According to r2SCAN, the (1 0 0) Np2Ni2In surface in P4/mbm, No. 127 (7.0 Å thick film) (remark: not the ground state) has a density of states within about 0.2 eV of the Fermi energy of 0.861 states/eV per atom, a degree of spin polarisation around E_F of 30.85 % and a largest local magnetic moment (spin contribution) of 3.989 μ_B.